Crystal & Symmetry & Case & Functional & Remark & Result \\
\hline
reaction Rh(C2H4)2(Cp)* → Rh(cyclo[CCHCHCHCH])(C2H4)2* + H* on Rh(111) precovered with 5.7 NH per nm² & - & 1.57 nm² cell & RPBE//rev-vdW-DF2 & the reactant is unbound in this method, so this means little & E$_{TS}$ − E$_{IS}$, with the adsorbed reactant as initial state 1.47 eV \\
regular Zr-O bond near the a-ZrO$_{2}$/a-SiO$_{2}$ interface & - & 2.1 Å into the amorphous ZrO2 from interface 1, total charge 0, reaction: Zr-O + H2O → Zr-OH + H-O & HSE & one path at one site in one model; the bonds that change differ from those named; an end point may not be fully relaxed; may include a change elsewhere in the stack; the path dips below its end; not checked against measurements & ΔE$_{FS}$ vs. neutral site + H$_{2}$O(g) 1.09 eV \\
orthorhombic HfO$_{2}$ & Pca2$_{1}$ & Er substituting for Hf ($\mathrm{Er_{Hf}}$) & HSE & the host's gap may be too narrow; not checked against measurements; 4f levels left out & (+/-) level relative to the valence band maximum 0.75 eV; (+/-) level's depth below the conduction band minimum 5.33 eV \\
gas-phase reaction HfCl(NMe2)3 → HfCl(NMe2)2 + NMe2 & - & - & a collision-limit estimate on CCSD(T)//PBE0-D3(BJ) & not checked against measurements & log10 of the upper-bound first-order rate constant (s⁻¹) in the high-pressure limit at 200 °C -24.8; log10 of the upper-bound first-order rate constant (s⁻¹) in the high-pressure limit at 300 °C -17.0; log10 of the upper-bound first-order rate constant (s⁻¹) in the high-pressure limit at 400 °C -11.4 \\